Q: What does HSE12 give for the (001) face of Ni4Nb (Imma) (18.3 Å thin film)?
A: The density of states within about 0.2 eV of the Fermi level is 0.279 states/eV per atom.

Q: What does HSE12s give for Ti4CP2N (P-3m1)?
A: The density of states within about 0.4 eV of the Fermi level is 0.321 states/eV per atom.

Q: What does PET-OMat-S (machine-learned potential) give for a neutral S vacancy (site 3 of 8) in BePbZn6S8 (Cm) (32-atom cell, from the pure elements)?
A: The formation energy is 1.75 eV.

Q: What does HSE06 give for the (100) face of TaSiP (P4/nmm) (5.1 Å thin film)?
A: The density of states within about 0.2 eV of the Fermi level is 0.573 states/eV per atom.

Q: What does r²SCAN give for a Mg_Sc center in Cu5Sc (F-43m) (dopant: Mg, 12.5%)?
A: The lattice constant a is 6.812 Å, the mean distance from the doped site to its 16 nearest neighbours is 2.847 Å and the change in volume per atom is -0.102 %.

Task: estimate the HISS result for the (11-20) face of Al4InAsSb4 (R3m) (6.5 Å thin film).
Answer: ionization potential 5.56 eV

Q: What does PBEsol give for the (100) face of ordered FrBr0.8I0.2 (Immm) (10.5 Å thin film)?
A: The ionization potential is 5.05 eV.

Q: What does r2SCAN-L give for AuRu4Sc5 (P4/mmm)?
A: The theoretical band gap is 0.00 eV.

Task: estimate the HSE06 result for an Ag_Au (q = 0) center (site 2 of 2) in ZnAgAu2Sc2Mg2 (P-4m2) (32-atom host supercell, chemical potentials taken from the elemental phases) (remark: doubtful: it includes the strain energy of another functional's geometry).
Answer: formation energy 1.09 eV

Task: estimate the r²SCAN result for Sr substituting for U in UAl2 (Fd-3m) (1 in 8) (remark: doubtful).
Answer: net spin moment of the cell 22.74 μB

Q: What does r²SCAN give for a Te_Se center (site 2 of 2) in IrLa6P2Se3 (P-1) (on 1 of 9 sublattice sites)?
A: The substitution energy is 0.98 eV.

Task: estimate the HSEsol result for the (100) face of ordered In2S1.5Se1.5 (C2) (4.9 Å thin film) (remark: doubtful: it includes the strain energy of another functional's geometry).
Answer: surface energy 0.38 J/m²

Q: What does HSE06 give for the (11-20) face of AgAuMgSr (R3m) (11.7 Å thin film) (remark: doubtful: it includes the strain energy of another functional's geometry)?
A: The surface energy is 0.71 J/m².

Task: estimate the HSE06 result for Sc5Si6 (P2/m).
Answer: density of states within about 0.4 eV of the Fermi level 0.330 states/eV per atom

Q: What does HSE06 give for a slab cut parallel to the (101) plane of AgPt4 (around 10 Å thick, {531} surface in the parent cubic setting)?
A: The density of states within about 0.2 eV of the Fermi level is 0.860 states/eV per atom.

Task: estimate the HSE06 result for a neutral Ga-on-S antisite (5-fold site) in Ag3GaBi3S8 (R-3m) (30-atom cell).
Answer: density of states within about 0.4 eV of the Fermi level 0.141 states/eV per atom

Q: What does LDA give for the (11-20) face of Zn3CdS2Te2 (P3m1) (10.3 Å thin film) (remark: doubtful: it includes the strain energy of another functional's geometry)?
A: The surface energy is 0.35 J/m².

Q: What does r2SCAN+D3(BJ) give for a sheet of Bi2Te3 (Pnma) (1 layer) (remark: doubtful)?
A: The mean electron effective mass is 0.13 electron masses.

Task: estimate the HSE06+D3(BJ) result for Sn substituting for Ga (next to 1 In and 3 Se) in InGaSe2 (P-6m2) (1 in 12).
Answer: theoretical gap between filled and empty levels 0.000 eV and largest spin moment on one atom 0.163 μB

Task: estimate the r²SCAN result for YTiSi2O7 (C2).
Answer: largest spin moment on one atom 0.773 μB

Q: What does r2SCAN+SOC give for a Hf_Sr center (site 1 of 2) in CuSr2Ba (R3m) (on 1 of 14 sublattice sites) (remark: doubtful: it includes the strain energy of another functional's geometry)?
A: The substitution energy is 1.62 eV.

Task: estimate the HSE06 result for the (110) surface of Cd2ZnSe3 (Cmc21) (8.2 Å film).
Answer: mean distance to the nearest neighbour 2.500 Å, distance between the film's outermost nuclei 7.536 Å and shortest distance between two atoms 2.361 Å

Q: What does PBEsol give for a neutral Al vacancy in Sr3ZrAl2O9 (P-3m1) (45-atom cell)?
A: The density of states within about 0.4 eV of the Fermi level is 0.723 states/eV per atom.

Q: What does r2SCAN+rVV10 give for the (110) face of CrSr2BaF8 (P-1) (7.1 Å thin film)?
A: The largest spin moment on one atom is 3.263 μB.

Task: estimate the HSE12 result for the (100) face of stannite HgCu2SiTe4 (15.2 Å thin film).
Answer: theoretical smallest direct gap 0.745 eV

Task: estimate the HSE06 result for the (101) surface of Y5PtAu4 (P4/mmm) (6.9 Å film) (remark: doubtful: it includes the strain energy of another functional's geometry).
Answer: surface energy 1.21 J/m²

In the lab, AlSb (F-43m) shows a band gap of 1.6 eV (sphalerite, 298 K).
Task: estimate the DD-r2SCANH result for cubic aluminium antimonide.
Answer: theoretical widest gap near the Fermi level 1.936 eV and theoretical gap between filled and empty levels 1.936 eV

Task: estimate the BEEF-vdW result for CuCo3TaTi (R3m).
Answer: density of states within about 0.4 eV of the Fermi level 1.363 states/eV per atom

Q: What does r²SCAN give for a V_La (q = 0) center in CoLaSrH6 (F-43m) (36-atom host supercell, chemical potentials taken from the elemental phases) (remark: doubtful)?
A: The formation energy is 2.54 eV.

Task: estimate the MS1 result for a Bi_Se center in Li2KSbSe4 (I-42m) (on 1 of 16 sublattice sites) (remark: doubtful).
Answer: net spin moment of the cell 0.332 μB and largest spin moment on one atom 0.090 μB

Task: estimate the r2SCAN+SOC result for a V_Hf (q = 0) center in TaZr3Hf3N8 (R-3m) (30 atoms/cell).
Answer: density of states within about 0.4 eV of the Fermi level 0.209 states/eV per atom

Task: estimate the PBEsol result for a V_As (q = 0) center (4-fold site) in Al3B3P4As2 (Cm) (48-atom host supercell, chemical potentials taken from the elemental phases).
Answer: formation energy 0.91 eV